YLu2Sc3Pd6 (Immm) / r²SCAN+D3(BJ)-ATM / formation energy -0.92 eV/atom
V3Fe (Pm-3n) / HSE12s / electronic density of states near the Fermi level (within about 0.4 eV) 0.558 states/eV per atom
ordered VSnS2.5Se1.5 (Cm, No. 8), two-dimensional crystal, 1 monolayer / r²SCAN+D3(BJ) (remark: doubtful) / electron work function 5.92 eV
CaIrGa6 (P4/mmm, No. 123) / DFT (r2SCAN) / electronic density of states near the Fermi level (within about 0.4 eV) 0.308 states/eV per atom
beta-PbO2 (P4_2/mnm, No. 136), Sc atom occupying a Pb lattice site, on 1 of 8 sublattice sites / hybrid DFT (HSE06) (remark: doubtful) / total magnetization of the cell 1 μ_B / largest single-site spin moment (m_max) 0.195 μ_B
LaIrPtSi2 (P4/nmm), (100) surface, 8.4 Å film / hybrid DFT (HSE06) / theoretical band gap 0.00 eV
VSnSe4 (P2/m, No. 10) / rev-vdW-DF2 / mean atomic volume 23.1 Å³ per atom
Cu2HgSnTe4 (I-42m, No. 121), Ru atom occupying a Cu lattice site, on 1 of 8 sublattice sites / DFT (PBEsol) (remark: doubtful) / substitution energy 1.62 eV
MgYO4 (Cm, No. 8) / TASK (remark: doubtful: the average over energy may be far from the value at the Fermi level itself, and can even change the other way) / electronic density of states near the Fermi level (within about 0.4 eV) 0.674 states/eV per atom
Y6Zn5Sn (C2/m, No. 12), In atom occupying a Zn lattice site (site 2 of 3), on 1 of 10 sublattice sites / optB86b-vdW / electronic density of states near the Fermi level (within about 0.4 eV) 0.742 states/eV per atom
Ba3Fe2SnO9 (P4/mmm, No. 123), Zn atom occupying a Fe lattice site, on 1 of 4 sublattice sites / DFT (r2SCAN) (remark: doubtful) / spin polarization near the Fermi level -12.26 %
ordered PtSe1.5Te0.5 (Pm, No. 6), Bi atom occupying a Te lattice site, on 1 of 4 sublattice sites / DFT-LDA / electronic density of states near the Fermi level (within about 0.4 eV) 0.304 states/eV per atom
Zr3Nb2CN4 (Cm, No. 8), Hf atom occupying a Nb lattice site (next to 3 C and 3 N), on 1 of 6 sublattice sites / hybrid DFT (HSE06) / electronic density of states near the Fermi level (within about 0.4 eV) 0.293 states/eV per atom
FeCo4Ga3 (R-3m, No. 166), Ir atom occupying a Co lattice site (8-fold site), on 1 of 16 sublattice sites / DFT (PBEsol) / electronic density of states near the Fermi level (within about 0.4 eV) 0.572 states/eV per atom / spin polarization near the Fermi level 0.42 % / total magnetization of the cell 20.67 μ_B / largest single-site spin moment (m_max) 2.803 μ_B
SrZnGa (Imm2), neutral Ga vacancy, 24-atom cell / DFT (r2SCAN) / average outward displacement of the defect's nearest neighbors 0.050 Å / max. displacement of host atoms 0.285 Å
SrCa2Zn9 (C2/m, No. 12), Hg atom occupying a Zn lattice site (site 3 of 3), on 1 of 27 sublattice sites / PET-OMat-S (machine-learned potential) / substitution energy -0.03 eV
MgSc2Pd4Sn (R-3m, No. 166) / DFT (PBEsol) / electronic density of states near the Fermi level (within about 0.4 eV) 0.464 states/eV per atom
InSb3S2Te4 (P1), sheet, 1 layer / HSE06+D3(BJ) / electron band mass 0.49 m_e
Y5Bi4Te (I4/m, No. 87) / PET-OMat-S (machine-learned potential) / frequency of the lowest Γ-point optical mode (negative values denote imaginary frequencies) 46.41 cm⁻¹
(0001)-oriented Ti2TaMo2 surface (R-3m, No. 166), 4.6 Å slab / DFT (PBEsol) / γ_surf 2.38 J/m2
(100)-oriented La4GaSb surface (C2/c, No. 15), 8.2 Å slab / DFT (PBEsol) / γ_surf 1.05 J/m2
Pt2Pd5Al (Pbam, No. 55), neutral Al vacancy defect, calculated in a cell of 32 atoms / r²SCAN+SOC / electronic density of states near the Fermi level (within about 0.4 eV) 1.038 states/eV per atom
SrYCuS3 (Cmcm, No. 63), neutral Sr antisite on the Y site, calculated in a cell of 36 atoms / r²SCAN+D3(BJ)-ATM / theoretical largest Eg near the Fermi energy 1.678 eV / theoretical electronic gap between occupied and empty levels 0.000 eV
ordered Mg0.125Zn0.875S0.875Te0.125 (P1, No. 1), neutral Mg antisite on the Zn site (site 2 of 7), calculated in a cell of 32 atoms / r²SCAN-L / theoretical largest Eg near the Fermi energy 1.440 eV / theoretical electronic gap between occupied and empty levels 1.440 eV